{"compound": "LaSeCl", "space_group": "Pnma", "method": "r²SCAN+D3", "crystallographic density D_x [g cm⁻³]": 5.60, "formation energy ΔE_cp relative to the most competing phases [meV atom⁻¹]": -22}